Calculated properties

r²SCAN+U run on Cu2(OH)3Cl [P21/c] finished: electrons per atom (filled shells, Cl 3p) = 5.6, band centre from the valence band top (filled shells, Cl 3p) = -1.62 eV